Simulation summary

| Compound | Space group | System | Functional | Remark | Result | measured |
|---|---|---|---|---|---|---|
| C3Ta2Ti | No. 12 | -3% uniaxial strain parallel to [100] | GGA-PBEsol | - | average volume per atom 10.4 Å3/atom | - |
| GaN | - | - | SCAN | - | ΔEf -0.57 eV per atom | formation enthalpy -37.7 kcal/mol (N2 equilibrium pressure) |
| GeSi3 | No. 156 | uniaxial ε_[0001] = +1.6%, ε⊥ = 0 | GGA-PBEsol | - | lowest zone-centre optic mode frequency (negative when imaginary) 86.48 cm^-1 | - |
| In3GaSe3S | - | sheet, -1.5% biaxial strain in its plane | GGA-PBEsol | doubtful | EA 4.28 eV | - |
| Pd4GeSi3 | Pm | - | PW91 | - | ΔEf -0.46 eV per atom | - |
| In2O3 | No. 148 | strained +5.4% in shear between [0001] and [11-20] | r²SCAN | - | ⟨dNN⟩ 2.114 Å; minimum first-shell coordination distance d_min of O 2.102 Å; largest O–ligand distance in the first coordination shell 2.377 Å | - |
| Ge3Pd3TaTi2 | No. 38 | biaxial ε∥ = +3%, (100) plane | GGA-PBE | - | density of electronic states g(E) within roughly 0.2 eV on either side of the Fermi level 0.583 states/eV per atom; strain energy per atom 15.58 meV per atom; mean biaxial stress (tension positive) 4.451 GPa | - |
| FeCoB2 | Pmn21 | +3% biaxial strain in the (001) plane, other dimensions held | GGA-PBE | - | magnetic moment 0.29 μB per atom | - |
| AlGa2N3 | No. 156 | +1.5% (0001) biaxial strain, out-of-plane dimension fixed | GGA-PBEsol | - | hole effective mass mh* harmonically averaged over directions 0.613 m0; strain energy per atom 7.137 meV per atom; mean biaxial stress (tension positive) 6.848 GPa | - |
| AlIr2Si2 | No. 164 | - | MACE-MPA-0 (machine-learned potential) | - | second-order elastic constant C44 78.25 GPa; νH 0.343; longitudinal sound speed in the polycrystalline material 5.437 km s⁻¹; polycrystalline transverse sound velocity 2.657 km s⁻¹; Debye temperature from elastic wave velocities 359.5 K | - |
| Al3C5Zr3 | No. 194 | - | GGA-PBEsol | - | ΔEf -0.60 eV per atom | - |
| Bi2PbTe4 | - | two-dimensional (2D) nanosheet | GGA-PBEsol | - | a 4.402 Å; ⟨dNN⟩ 3.112 Å; height difference Δz between the highest and lowest atoms 11.26 Å | - |
| Al3As4In | No. 8 | -2% uniaxial strain parallel to [001] | GGA-PBEsol | - | strain energy per atom 2.920 meV per atom; tension-positive uniaxial stress -1.883 GPa | - |
| As4Mg4RbSc | No. 10 | biaxial ε∥ = +3%, (001) plane | GGA-PBE | - | calculated electronic band gap 0.48 eV | - |
| La2NiO4 | No. 69 | biaxial ε∥ = +1.2%, (110) plane | PET-OMat-S (machine-learned potential) | - | strain energy per atom 2.794 meV per atom; mean biaxial stress (tension positive) 2.664 GPa | - |
| Ga2In2SeTe3 | No. 42 | biaxial ε∥ = +1.2%, (001) plane | GGA-PBE | without LO-TO splitting | maximum zone-center phonon frequency (no LO-TO splitting) 231 cm^-1 | - |